Calculated properties

formula & symmetry & theory & calculated E$_g$ [eV] \\
\hline
PbHg$_3$ZnS$_5$ & R3m & HSE12s+SOC & 0.92 \\